Simulation summary

| compound | case | theory | remark | result |
|---|---|---|---|---|
| the reaction 3 Mo(PF3)6(g) + SiH3N(CH3)2(g) → Mo3Si(s) + 18 PF3(g) + CH3NCH2(g) + 2 H2(g) | - | ωB97M(2) with measured sublimation enthalpies and rev-vdW-DF2's formation energy of the solid | the same calculation in ωB97M-V missed its lab check | reaction enthalpy at 298 K 9.02 eV |
| (110) slab in vacuum with 3 cation layers cleaved from bulk α-PbO2-type TiO2 (space group Pbcn) | pristine surface, indexed using lattice parameters 4.5, 5.5 and 4.9 Å | PBEsol on r2SCAN+rVV10 geometries | not checked against measurements | surface energy (mean of both faces) 1.0 J/m2; magnitude of the difference between its faces' vacuum levels 0.00 eV |
| gaseous WF4 | - | PBE0-D3(BJ) | - | dipole moment 0.00 D; HOMO energy -7.31 eV; calculated HOMO-LUMO gap 3.95 eV; zero-point energy 23.1 kJ/mol; standard entropy at 298 K 331 J/(mol K); harmonic wavenumber of the strongest infrared band 724 cm-1 |
| the gas-phase dissociative ionization e⁻ + CrS → Cr⁺ + S + 2 e⁻ | - | B2GP-PLYP-D3(BJ)//ωB97X-D3(BJ) | not checked against measurements | thermochemical threshold energy at 0 K 9.72 eV |
| amorphous Al2O3 with 7.2 F per nm² | surface Al atom (bonded to F and 3 O, and to 2 F of the adsorbate; 3.4 Å below the adsorbate-free surface's top heavy atom) beside intact adsorbed WF6, coverage 0.90 per nm² | PBEsol ΔSCF on r2SCAN+rVV10 geometries | its lab check passed, but had no case like this; one small patch, and a learned potential made the glass; the surface is metastable, as it has a lower form; a bond of the surface opens | core-level Al 2p3/2 binding-energy shift (relative to the substrate's own line) 0.27 eV |
| Ir adatom on freestanding perfect graphene, biaxially stretched by 2% | - | RPBE on r2SCAN+rVV10 geometries | the same calculation in r2SCAN+rVV10 missed its lab check | binding energy (at its deepest site, against the free atom, positive if bound) 0.77 eV; energy relative to the free atom (at the transition state for passing through) 5.92 eV |
| Al(CH3)2Cl on Al/Ni-terminated NiAl(110) at an initial Al adatom coverage of 12.8 × 10¹⁴ cm⁻² | surface cell area 0.94 nm² | rev-vdW-DF2 | - | net Bader charge on the adsorbate -0.35 e; work function change on adsorption 0.23 eV; highest harmonic wavenumber of the adsorbate 3003 cm-1 |
| the gas-phase dissociation CHClBrI → CHClI + Br | - | ωB97M-V//ωB97X-D3(BJ) | not checked against measurements | bond dissociation energy at 0 K 2.45 eV |